{"compound": "Co6Ti4ScMg", "space_group": "I4/mmm, No. 139", "method": "CHGNet 0.3.0 (machine-learned potential)", "cell volume per atom [Å^3/atom]": 13.7}